Simulation summary

When gaseous GeCl3(Me-amd)⁻ (doublet, anion of: trichloro(N,N'-dimethylacetamidinato)germane) is calculated with ωB97X-D3(BJ), the net Hirshfeld charge on the Ge atom is 0.29 e, the least positive Hirshfeld charge at a single Cl center is -0.38 e, the most positive Hirshfeld charge on a single Cl atom is -0.32 e, the Hirshfeld charge on the N,N'-dimethylacetamidinato ligand is -0.22 e, the Hirshfeld ρs(Ge) is 0.45 and the lowest Hirshfeld spin population among the chlorine atoms is 0.10.
When gaseous GeCl2(PH3)⁺ (doublet, cation of: dichloro(phosphine)germanium) is calculated with ωB97X-D3(BJ), the net Hirshfeld charge on the Ge atom is 0.44 e, the per-atom Cl Hirshfeld charge is -0.02 e, the Hirshfeld fragment charge q(phosphine) is 0.60 e, the Hirshfeld ρs(Ge) is 0.58, the Hirshfeld spin population on each Cl atom is 0.14 and the Hirshfeld spin population summed over the atoms of the phosphine ligand is 0.14.
When gaseous GeCl2(OH) (name: dichloro(hydroxo)germanium) is calculated with ωB97X-D3(BJ), the net Hirshfeld charge on the Ge atom is 0.42 e, the least positive Hirshfeld charge at a single Cl center is -0.15 e, the most positive Hirshfeld charge on a single Cl atom is -0.13 e, the charge on the hydroxy group from Hirshfeld population analysis is -0.14 e, the Hirshfeld ρs(Ge) is 0.59 and the Hirshfeld spin population on each Cl atom is 0.14.
We ran ωB97X-D3(BJ) on gaseous Ge(OH)(Me-amd)⁻ (doublet, rearranged, anion of: (N,N'-dimethylacetamidinato)(hydroxo)germanium) and found that its net Hirshfeld charge on the Ge atom is -0.14 e and its Hirshfeld ρs(Ge) is 0.78.
We ran ωB97X-D3(BJ) on gaseous GeH2(AsH3) (name: (arsine)dihydridogermanium) and found that its net Hirshfeld charge on the Ge atom is -0.05 e, its q_Hirshfeld of each terminal H on the central Ge is -0.11 e and its Hirshfeld charge on the arsine ligand is 0.27 e.
We ran ωB97X-D3(BJ) on gaseous GeMeCl⁻ (doublet, anion of: chloro(methyl)germanium) and found that its net Hirshfeld charge on the Ge atom is -0.29 e, its Hirshfeld charge on the CH₃ ligand is -0.29 e, its net Hirshfeld charge on the Cl atom is -0.42 e, its Hirshfeld ρs(Ge) is 0.85, its CH3 spin population (Hirshfeld) is 0.09 and its Hirshfeld ρs(Cl) is 0.06.
When gaseous GeCl3(OMe) (name: trichloro(methoxy)germane) is calculated with ωB97X-D3(BJ), the net Hirshfeld charge on the Ge atom is 0.49 e, the least positive Hirshfeld charge at a single Cl center is -0.12 e, the most positive Hirshfeld charge on a single Cl atom is -0.10 e and the total Hirshfeld charge of the OCH₃ ligand is -0.15 e.
We ran ωB97X-D3(BJ) on gaseous GeCl3(SMe)⁺ (doublet, cation of: trichloro(methanethiolato)germane) and found that its net Hirshfeld charge on the Ge atom is 0.45 e, its least positive Hirshfeld charge at a single Cl center is -0.01 e, its most positive Hirshfeld charge on a single Cl atom is 0.00 e, its Hirshfeld charge on the methanethiolato ligand is 0.58 e, its Hirshfeld ρs(Ge) is 0.03 and its lowest Hirshfeld spin population among the chlorine atoms is 0.00.
When gaseous GeCl2(CO)⁻ (doublet, anion of: carbonyldichlorogermanium) is calculated with ωB97X-D3(BJ), the net Hirshfeld charge on the Ge atom is 0.03 e, the per-atom Cl Hirshfeld charge is -0.34 e, the q_Hirshfeld(CO) is -0.35 e, the Hirshfeld ρs(Ge) is 0.33, the Hirshfeld spin population on each Cl atom is 0.02 and the Hirshfeld spin on the bound CO is 0.62.
When gaseous GeMeBr2⁺ (singlet, cation of: dibromo(methyl)germanium) is calculated with ωB97X-D3(BJ), the net Hirshfeld charge on the Ge atom is 0.60 e, the Hirshfeld charge on the CH₃ ligand is 0.16 e and the per-atom Br Hirshfeld charge is 0.12 e.
We ran ωB97X-D3(BJ) on gaseous GeFCl3⁺ (doublet, cation of: trichlorofluorogermane) and found that its net Hirshfeld charge on the Ge atom is 0.63 e, its net Hirshfeld charge on the F atom is -0.14 e, its least positive Hirshfeld charge at a single Cl center is 0.08 e, its most positive Hirshfeld charge on a single Cl atom is 0.22 e, its Hirshfeld ρs(Ge) is 0.01 and its Hirshfeld ρs(F) is 0.00.
When gaseous GeF3(OH) (name: trifluoro(hydroxy)germane) is calculated with ωB97X-D3(BJ), the net Hirshfeld charge on the Ge atom is 0.73 e, the per-atom F Hirshfeld charge is -0.21 e and the charge on the hydroxy group from Hirshfeld population analysis is -0.10 e.
We ran ωB97X-D3(BJ) on gaseous GeCl2(OtBu)⁺ (singlet, cation of: (tert-butoxo)dichlorogermanium) (remark: the ion is at best metastable) and found that its net Hirshfeld charge on the Ge atom is 0.72 e, its per-atom Cl Hirshfeld charge is 0.07 e and its total Hirshfeld charge of the OC(CH₃)₃ fragment is 0.14 e.
We ran ωB97X-D3(BJ) on gaseous GeMe3(SiCl3)⁺ (doublet, cation of: trimethyl(trichlorosilyl)germane) and found that its net Hirshfeld charge on the Ge atom is 0.46 e, its net Hirshfeld charge of each methyl (CH3) ligand is 0.04 e, its Hirshfeld charge on the trichlorosilyl ligand is 0.43 e, its Hirshfeld ρs(Ge) is 0.27, its spin population (Hirshfeld) of each Me ligand is 0.05 and its Hirshfeld spin population on the trichlorosilyl ligand is 0.58.
When gaseous Ge(hmds)⁺ (singlet, cation of: (bis(trimethylsilyl)amido)germanium) is calculated with ωB97X-D3(BJ), the net Hirshfeld charge on the Ge atom is 0.63 e and the Hirshfeld charge on the bis(trimethylsilyl)amido ligand is 0.37 e.
When gaseous Ge(OEt) (name: ethoxogermanium) is calculated with ωB97X-D3(BJ), the net Hirshfeld charge on the Ge atom is 0.19 e, the stockholder (Hirshfeld) charge on the EtO ligand is -0.19 e, the Hirshfeld ρs(Ge) is 0.91 and the integrated Hirshfeld spin density on the ethoxo ligand is 0.09.
When gaseous GeOBr⁻ (singlet, anion of: bromooxogermanium) is calculated with ωB97X-D3(BJ), the net Hirshfeld charge on the Ge atom is 0.06 e, the net Hirshfeld charge on the O atom is -0.57 e and the net Hirshfeld charge on the Br atom is -0.49 e.
When gaseous GeMe(NH2)⁻ (doublet, anion of: amido(methyl)germanium) is calculated with ωB97X-D3(BJ) (remark: more diffuse functions might bind the anion more; the ion is at best metastable), the net Hirshfeld charge on the Ge atom is -0.38 e, the Hirshfeld charge on the CH₃ ligand is -0.31 e, the net Hirshfeld charge on the amido (NH2) group is -0.31 e, the Hirshfeld ρs(Ge) is 0.82, the CH3 spin population (Hirshfeld) is 0.09 and the Hirshfeld ρ_spin(NH2) is 0.09.
We ran ωB97X-D3(BJ) on gaseous Ge(dmamp)2 (name: bis(1-dimethylamino-2-methyl-2-propoxo)germanium) and found that its net Hirshfeld charge on the Ge atom is 0.21 e, its least positive Hirshfeld charge on one 1-dimethylamino-2-methyl-2-propoxo ligand is -0.13 e and its most positive Hirshfeld charge on one 1-dimethylamino-2-methyl-2-propoxo ligand is -0.09 e.
We ran ωB97X-D3(BJ) on gaseous GeHBr2⁺ (singlet, cation of: dibromogermyl radical) and found that its net Hirshfeld charge on the Ge atom is 0.63 e, its net Hirshfeld charge on the H atom is 0.06 e and its per-atom Br Hirshfeld charge is 0.15 e.
When gaseous GeH2(NH3)⁻ (doublet, in loosely held pieces, anion of: amminedihydridogermanium) is calculated with ωB97X-D3(BJ), the net Hirshfeld charge on the Ge atom is -0.57 e and the Hirshfeld ρs(Ge) is 0.90.
When gaseous GeF2(NH2) (name: amidodifluorogermanium) is calculated with ωB97X-D3(BJ), the net Hirshfeld charge on the Ge atom is 0.51 e, the per-atom F Hirshfeld charge is -0.24 e, the net Hirshfeld charge on the amido (NH2) group is -0.03 e, the Hirshfeld ρs(Ge) is 0.62, the Hirshfeld spin population on each F atom is 0.08 and the Hirshfeld ρ_spin(NH2) is 0.22.
We ran ωB97X-D3(BJ) on gaseous GeMe(NMe2)⁺ (doublet, cation of: (dimethylamido)(methyl)germanium) and found that its net Hirshfeld charge on the Ge atom is 0.64 e, its Hirshfeld charge on the CH₃ ligand is 0.15 e, its partial charge of the N(CH₃)₂ ligand by Hirshfeld partitioning is 0.21 e, its Hirshfeld ρs(Ge) is 0.70, its CH3 spin population (Hirshfeld) is 0.22 and its Hirshfeld spin density on the NMe2 ligand is 0.08.
When gaseous GeF(NH2)⁺ (doublet, cation of: amidofluorogermanium) is calculated with ωB97X-D3(BJ), the net Hirshfeld charge on the Ge atom is 0.78 e, the net Hirshfeld charge on the F atom is -0.18 e, the net Hirshfeld charge on the amido (NH2) group is 0.40 e, the Hirshfeld ρs(Ge) is 0.03, the Hirshfeld ρs(F) is 0.01 and the Hirshfeld ρ_spin(NH2) is 0.96.